α-cristobalite SiO$_{2}$(101) with 4.9 Q³ silanols/nm², surface O atom (bonded to Si, and to La of the adsorbate; level with the adsorbate-free surface's top heavy atom) beside the adsorbed product of the step La-O-H* + HfCl4 → La-O-HfCl3* + HCl (earlier: LaCp3 binds at O-H and loses Cp as CpH, then H2O replaces the grafted group's Cp with OH, releasing CpH (twice)), coverage 0.61 per nm²; PBEsol ΔSCF on r2SCAN+rVV10 geometries (remark: its lab check passed, but had no case like this; the product may have lower forms); O 1s binding energy (referenced to the vacuum level of the adsorbate-free surface, calibrated to one measured line) 535.99 eV; XPS chemical shift of O 1s from the substrate component -1.95 eV
InGaZnO$_{4}$ (amorphous), Ga atom (bonded to 5 O; 2.46 Å from the defect) at interstitial H (charge -1; as a hydroxyl; nearest metals Ga at 2.4 Å, Ga at 2.5 Å, Zn at 2.8 Å, Ga at 2.9 Å and Ga at 3.1 Å); r²SCAN (remark: not checked against measurements; a learned potential made the glass; metals trap two of the electrons, and in HSE06 such forms are almost never as stable as charge +1; without the cell's charged background, about 0.2 eV higher per unit of positive charge; with the core hole its sign may differ); Ga 1s BE shift (initial state only) vs. mean Ga BE of the defect-free film 0.43 eV; ΔE$_{B}$(Ga 1s, initial state) with respect to the same site in the defect-free cell 0.47 eV